Computed values

We ran DD-PBE0 on HSE06 geometries on B on Si's site next to interstitial C in 4H-SiC (P63mc) (4H polytype, charge 0, spin 1/2, on the hexagonal site of Si, about Cs symmetry, nucleus: C with 1 B at 1.58 Å and 3 Si at 1.86 to 1.95 Å, 2.49 Å from the atom with the most spin, mean of 2 alike) and found that its ¹³C isotropic hyperfine parameter a_iso is 47.2 MHz, its ¹³C anisotropic hyperfine parameter b (A∥ = a + 2b) is 3.29 MHz and its atomic spin population (Voronoi partitioning) is 0.035 electrons.